Computed values

fluorinated anatase TiO2 (101), terminal F density 5.2 nm⁻², bridging F density 5.2 nm⁻², Mo atom (in Cl2MoO2; bonded to 2 O and 2 Cl, and to 2 F of the surface) of reacted MoO2Cl2 (turned into Cl2FMoO2 (with F from the slab, on F and Ti)), areal coverage of 0.86 per square nanometer; r²SCAN+rVV10 (remark: other products may be lower); z − z(top heavy atom of the adsorbate-free surface): 1.0 Å